Compound  Symmetry  Theory  Highest polar longitudinal frequency [cm-1]
Co2 Mg3 O7  Cmc21  r2SCAN+U and HSE06  725
Ba2LaTaO6  P21/c  r²SCAN  659
RbInTe2  I4/mcm  r2SCAN and r2SCAN+rVV10  178
Hf1 O6 Sr1 Te1  P-31c  r²SCAN  714
Li8SiO6 (octalithium silicate)  P63cm  r²SCAN  991
Hf3 Ir1 O12 Sr4  P-1  PBEsol+U  711
B2 Fe3 O6  Pnnm  r2SCAN+U and HSE06  1402
Dy2 O14 S2 Te2 Zn1  P-1  r²SCAN  1229
Bi1 In1 O8 Ta2  P-1  r²SCAN  854
HfGe2F8  C2/m  r2SCAN and r2SCAN+rVV10  620
Cu2 Si1 Te3  Cc  r2SCAN and r2SCAN+rVV10  366
Ag1 O8 Pd1 S2  C2/m  r2SCAN and PBEsol+U  1238
TmAgS2  I41md  r²SCAN  323
Ge1 Li1 O5 Ta1  P21/c  r²SCAN  971
Ruddlesden–Popper SrDy2Al2O7  -  r²SCAN  807
MnPO4 (manganese(III) orthophosphate)  C2/c  r2SCAN+U and HSE06  1192
H9 Li5 Pt2  I4/mcm  r²SCAN  2113
La(SO4)Cl  P21/c  r²SCAN  1273
Ca1 H1 Mn1 O5 Si1  P212121  r2SCAN+U and HSE06  2620
Ba1 C2 Ni1  Amm2  r²SCAN  1526
AgBSe2  P-1  r2SCAN and r2SCAN+rVV10  806
Ag3Ge5P6  I-43m  r²SCAN  389
La2 S1 Se2  Cmc21  r2SCAN and r2SCAN+rVV10  310
Cu2CrS4  I-42m  r2SCAN and r2SCAN+rVV10  487
Cs2CoF6  Fm-3m  r2SCAN+U and HSE06  659
ZnSiF6 (zinc fluosilicate)  R-3  r²SCAN  850
Sn(SCN)2  P-1  r2SCAN and r2SCAN+rVV10  2182
Cu2 Fe2 O5 Se2 Sr3  I4/mmm  r2SCAN and PBEsol+U  757
half-Heusler hafnium nickel stannide  -  r²SCAN  254
O7 Si2 Ti1 Y1  C2  r2SCAN+U and HSE06  1107
Li2 Mg2 O11 Si4  P-1  r²SCAN  1176
BaAu2(SO4)4  C2/m  r²SCAN  1341